Simulation summary

Formula	Case	Method	Remark	Quadrupole coupling C_Q of ⁷¹Ga [MHz]
InGaZnO₄ in a low-density amorphous state at 4.75 g/cm³	Ga atom (bonded to 4 O at 1.81 to 1.86 Å), defect-free, quenched sample 5	r2SCAN with semicore states	such values missed their lab check; a learned potential made the glass	16.0